Computed values

crystal, system, functional, result
INT1 for H₃PO₄-aided hydrolysis of the Si–N bond in Si(OH)₃–NHSi(CH₃)₃ (SiCN cluster model) in water, "3 further explicit waters, etchant at 1 mol/L, associative path; at this point: adduct", ωB97M-V/SMD//B3LYP-D4, Si–N(leaving group) Wiberg bond index 0.48; IAO charge on the central Si atom 1.85 e; IAO atomic charge on the departing N atom -0.92 e
the second intermediate in the aqueous cleavage of the Si-N bond of Si(NH2)F2-NHSiH3 (a cluster model of silicon nitride) by H2F3⁻, "3 further explicit waters, etchant at 1 mol/L, associative path; at this point: adduct", ωB97M-V/SMD//B3LYP-D4, Si–N(leaving group) Wiberg bond index 0.80; IAO charge on the central Si atom 1.96 e; IAO atomic charge on the departing N atom -1.20 e
fifth transition state in the aqueous cleavage of the Si-N bond of Si(NH2)2F-N(SiH3)2 (a cluster model of silicon nitride) by HO2⁻ (keeping its O-O bond), "3 further explicit waters, etchant at 1 mol/L, associative path; at this point: Si-N breaks and H transfer", ωB97M-V/SMD//B3LYP-D4, Si–N(leaving group) Wiberg bond index 0.20; IAO charge on the central Si atom 1.79 e; IAO atomic charge on the departing N atom -1.19 e
intermediate in the aqueous cleavage of the Si-N bond of Si(NHSiH3)2(NH2)-NH2 (a cluster model of silicon nitride) by HF2⁻ with NH4⁺, "3 further explicit waters, etchant at 1 mol/L, its parts already together, associative path; at this point: adduct", ωB97M-V/SMD//B3LYP-D4, Si–N(leaving group) Wiberg bond index 0.43; IAO charge on the central Si atom 1.75 e; IAO atomic charge on the departing N atom -0.77 e; bond order (Wiberg) of the new Si–F linkage 0.45
the sixth intermediate in the aqueous cleavage of the Si-N bond of Si(NHSiH3)(NH2)2-NH2 (a cluster model of silicon nitride) by two HF, "3 further explicit waters, etchant at 1 mol/L, its parts already together, associative path; at this point: adduct", ωB97M-V/SMD//B3LYP-D4, Si–N(leaving group) Wiberg bond index 0.47; IAO charge on the central Si atom 1.78 e; IAO atomic charge on the departing N atom -0.76 e